IrNiW₂ (#123)
functional: PBEsol
θD^el: 398.1 K

Se₄Sn₃Zn (#38)
functional: HSE06
volume per atom: 26.8 Å^3/atom